Crystal  Space group  Functional  Bulk modulus B_0 [GPa]
RuPbTeO₆  P-31c  r2SCAN+rVV10  106
Co₈Mn₄TiSi₃  Pm-3m  r2SCAN  220
K3Ta2TcO8F  P4/mmm  r2SCAN  164
Co₂B₆O₁₂F₃N  P3  r2SCAN+U+rVV10  74
Mo₄Ga₂O₉  P-3c1  r2SCAN+U  210
Co₂BaGe₂  I4/mmm  r2SCAN  58
RuCoLiO₄  P4₁22  r2SCAN+U  133
Pa2GeS  I41/amd  r2SCAN  124